When monoclinic Al₃GaAs₄ (Pm, No. 6) (+1.5% shear strain between [001] and [100]) is calculated with GGA-PBE, the nearest-neighbor distance averaged over all atoms is 2.478 Å, the smallest first-neighbour distance of arsenic is 2.475 Å and the maximum distance from As to its first-shell neighbors is 2.498 Å.
We ran GGA-PBE on tetragonal VTaS₅ (I4mm, No. 107) (at 4 GPa) and found that its average volume per atom is 29 Å³ per atom.
When EuZn2CSe (P3m1) (-2% biaxial strain in the (0001) plane) is calculated with MACE-MPA-0 (machine-learned potential), the ΔE vs. the undeformed cell is 5.669 meV/atom and the average in-plane stress (tensile positive) is -2.611 GPa.
We ran r2SCAN+rVV10 on Sr2HfRuO6 (I4/m) and found that its DOS within ~0.2 eV of E_F is 0.286 states/eV per atom, its spin polarization around the Fermi energy is -100 % and its largest local spin magnetic moment μ_spin is 1.479 μB.